First-principles data

* Ni3CuSn2 [P6/mmm, #191]: GGA-PBEsol average DOS within approximately ±0.2 eV of the Fermi level 0.517 states/eV per atom, isotropic shear modulus μ (Hill approximation) 51.67 GPa, Young's modulus E in the Hill approximation 137.2 GPa, elastic modulus C11 189.5 GPa, elastic modulus C12 113.9 GPa, elastic modulus C13 78.93 GPa
* Ti2PtAl3 [P3m1, #156]: r²SCAN+SOC average DOS within approximately ±0.2 eV of the Fermi level 0.546 states/eV per atom